gas-phase ion-pair formation e⁻ + ZnMeEt → ZnEt⁺ + CH3⁻ + e⁻ by r2SCAN-D4//ωB97X-D3(BJ) (remark: not checked against measurements) => thermochemical threshold at 0 K 10.08 eV
amorphous Al2O3 with a surface fluorine density of 7.2 nm⁻², F atom (bonded to Al of the surface) of reacted XeF2 (split into Xe (with no bond to the surface) and 2 × F (on Al)), coverage = 0.90/nm2 by PBEsol ΔSCF on r2SCAN+rVV10 geometries (remark: its lab check passed, but had no case like this; one small patch, and a learned potential made the glass; the surface is metastable, as it has a lower form; other products may be lower) => F 1s BE (vs. E_vac of the adsorbate-free surface, one-point calibration to experiment) 690.67 eV
vicinal 4H-SiC(0001) surface with bilayer steps and H termination, reaction H* + H* → H2(g) (recombinative desorption) at two neighbouring atoms of a step's edge (C-H and C-H), 2.62 nm² slab cell by r2SCAN+rVV10 (remark: the saddle covers only part of the step) => d(H–H) at the TS (bond formed) 0.94 angstrom, TS bond length of the shorter of the two C–H bonds that are cleaved 1.35 angstrom, TS bond length of the longer of the two C–H bonds that are cleaved 3.90 angstrom, lower bound on ν_imag at the transition state 1147 1/cm
beta-Si3N4, vacant nitrogen site, charge -2, spin 1/2, on the N site with 3 Si at a mean 1.74 Å, about Cs symmetry, nucleus: Si with 3 N at 1.83 to 1.91 Å and 2 Si at 2.47 Å, with the most spin by r2SCAN on HSE06 geometries (remark: the isotropic part lacks core polarization) => isotropic hyperfine interaction with the ²⁹Si nucleus -539 MHz, axial component b of the ²⁹Si hyperfine tensor (A∥ = a + 2b) -17.6 MHz
interstitial H in amorphous InGaZnO4 of low density (5.24 g/cm³) by HISS (remark: a learned potential made the glass; not checked against measurements; leaves out levels buried in the valence band; some of its traps are shallow in r2SCAN, and may ionise in a larger cell) => standard deviation over sites of the filled Kohn-Sham defect level (charge -1, as a hydroxyl beside two trapped electrons) 0.54 eV
a free-standing (011) film of 8 cation layers cut from polar orthorhombic (Pca21) Hf0.5Zr0.5O2, polar axis c, Hf and Zr in alternate planes, with 3 × (O replaced by 2 F) on each face per 37 Å² cell by r2SCAN+rVV10 (remark: not checked against measurements) => average cation Bader charge in cation layer 1 (counted from the positive polar surface) 2.71 e, average cation Bader charge in cation layer 2 (counted from the positive polar surface) 2.71 e, average cation Bader charge in cation layer 3 (counted from the positive polar surface) 2.68 e, average cation Bader charge in cation layer 4 (counted from the positive polar surface) 2.68 e, average cation Bader charge in cation layer 5 (counted from the positive polar surface) 2.67 e, average cation Bader charge in cation layer 6 (counted from the positive polar surface) 2.67 e
wurtzite ZnO (P63mc), fluorine atom occupying an oxygen lattice site complexed with a nitrogen atom occupying an oxygen lattice site, charge 0, atom: Zn with 1 N at 1.88 Å, 2 O at 1.96 Å and 1 F at 2.32 Å, 1.9 Å from the defect by PBEsol ΔSCF on r2SCAN geometries (remark: such values missed their lab check, which had only other elements) => Zn 2p core-level shift (CLS) referenced to the ideal bulk crystal 0.00 eV
ZrO2 with the monoclinic P21/c structure, Sr acceptors on 6.25% of the cation sublattice, O-site vacancies (3.12%) providing charge compensation, epitaxially strained to the (111) plane of the polar phase at +2% biaxial strain, in its own lowest-energy orientation, single Zr30Sr2O62 SQS by HSE06 on r2SCAN+rVV10 geometries (remark: not checked against measurements) => theoretical bandgap (counting any defect levels) 4.88 eV
polar orthorhombic Hf0.5Zr0.5O2 (space group 29) with cation-site Er at 18.8% and compensating O vacancies on 4.69% of the O sublattice, zero external stress, random alloy modelled by one Hf13Zr13Er6O61 SQS by GGA-PBEsol (remark: not checked against measurements; a more distorted form of the stress-free polar phase is lower) => average ion-clamped dielectric constant ε∞ 5.08
B19 WIr (Pmma), r2SCAN structure, axes b < a < c by r2SCAN+SOC => Sharvin conductance per unit area through the (001) plane 0.741 ×10¹⁵ S/m², Sharvin conductance per unit area through the (100) plane 0.825 ×10¹⁵ S/m², Sharvin conductance per unit area through the (010) plane 0.933 ×10¹⁵ S/m², Sharvin conductance per unit area through the (110) plane 0.954 ×10¹⁵ S/m², Sharvin conductance per unit area through the (101) plane 0.828 ×10¹⁵ S/m², Sharvin conductance per unit area through the (011) plane 0.924 ×10¹⁵ S/m²
Ti2N (P42/mnm), interstitial manganese (Mn_{i}) diffusion by r²SCAN (remark: not checked against measurements) => migration energy along [001] 0.26 eV, highest saddle-point energy along the Mn diffusion path relative to bulk Mn 4.47 eV
gaseous WF5(NCO), name: pentafluoro(isocyanato)tungsten by ωB97M-V//ωB97X-D3(BJ) => E(cation//cation) − E(cation//neutral) -1.04 eV, ΔE_relax (anion, neutral geometry → anion geometry) -0.44 eV